We ran r2SCAN+rVV10 on Pnma PtSi(011) on P42/mnm SnO2(101) and found that its shortest interatomic distance across the interface is 1.61 angstrom and its interface dipole potential step ΔV is -0.547 eV.
We ran r2SCAN+rVV10 on P6₃/mmc Zr (0001) grown on P6₃/mmc AgCoO₂ (0001) and found that its shortest interatomic distance across the interface is 2.79 angstrom and its interface dipole potential step ΔV is 0.403 eV.
When Fm-3m Pt (111) grown on Pmn2₁ Cu₃AsS₄ (010) is calculated with r2SCAN+rVV10, the shortest interatomic distance across the interface is 2.26 angstrom and the interface dipole potential step ΔV is 0.677 eV.
We ran r2SCAN+rVV10 on P4₂/mnm TiO₂ (110) grown on R-3m CuRhO₂ (10-14), fit 2 and found that its shortest interatomic distance across the interface is 1.83 angstrom.